Computed values

Q: What does r2SCAN+rVV10 give for Tl2TiI2Cl4 (I4/mmm)?
A: The theoretical band gap is 1.22 eV.